DFT results

With HSE06, we obtain for ReFeCo (P3m1) (remark: doubtful) a formation energy from the elements of 0.09 eV atom⁻¹.

Calculations on CuAgB2S4 (I-4) with TASK yield a mh* (harmonic average over directions) of 0.950 m0.

Calculations on Li2Nb2Se3Te (P3m1) with HSE06 yield an average volume per atom of 19.0 Å³/atom.

With PBEsol, we obtain for Cd2Zr3O8 (C2/m) (ε_[001] = -1.6%, uniaxial) a lowest Γ-point phonon frequency excluding acoustic modes (imaginary reported as negative) of 86.62 cm-1, a direction-averaged optical dielectric constant of 4.562 and a directionally averaged long-wavelength refractive index of 2.136.

Calculations on CuBC4N4 (P-43m) ((111) biaxial strain, ε = -1.2%) with PBEsol yield a theoretical Eg (direct) of 3.443 eV.

With r²SCAN+SOC, we obtain for Cu3AuSb8 (C2/m) a near-Fermi-level density of states (DOS, window half-width ≈ 0.4 eV) of 0.428 states/eV per atom and a CuSb2–AuSb2 mixing energy (Pnnm endmembers as reference) of -2.646 meV/atom.

Calculations on CsAg2Br3 (Immm) (constrained to the CsAg2Cl3 lattice) with PBEsol yield a theoretical band-gap energy of 1.14 eV.

With r²SCAN+rVV10, we obtain for ScAgS2 (P-421m) an average volume per atom of 19.1 Å³/atom.